First-principles data

3C-SiC in F-43m, Be on Si's site, 3C polytype, charge -1, spin 1/2, about C3v symmetry, nucleus: Si with 4 C at 1.88 to 1.89 Å, 3.47 Å from the atom with the most spin, mean of 3 alike
functional: HSE
remark: the isotropic part lacks core polarization
smallest-magnitude principal value of the ²⁹Si hyperfine tensor: 2.38 MHz
²⁹Si A-tensor principal component of second-largest magnitude: 3.29 MHz
²⁹Si A-tensor eigenvalue of greatest magnitude: 3.48 MHz